DFT results

compound, symmetry, method, remark, result
UPdSb, No. 186, r2SCAN+rVV10, the magnetic order is undecided, magnetic moment per atom 0.00 Bohr magnetons per atom
Rb₂IrO₄, No. 139, DFT-r2SCAN, -, theoretical energy band gap 0.00 eV
FeMo₂O₄, No. 141, r2SCAN+U, -, theoretical density 6.08 g/cc; formation energy ΔEcp relative to the most competing phases -11 meV per atom
Heusler ScPd₂Pb, -, DFT-PBE, -, E_form -0.65 eV/atom
La₅Cr₃Tc₃O₁₈, No. 1, r2SCAN+U, -, theoretical density 6.61 g/cc; formation energy ΔEcp relative to the most competing phases 34 meV per atom
Ba3SrSn2O8, Amm2, DFT-HSE06, -, theoretical energy band gap 4.41 eV
Li₂FeO₄, No. 122, r2SCAN+U, -, theoretical density 2.78 g/cc; formation energy ΔEcp relative to the most competing phases 222 meV per atom
WOsSi, No. 63, DFT-r2SCAN, -, magnetic moment per atom 0.00 Bohr magnetons per atom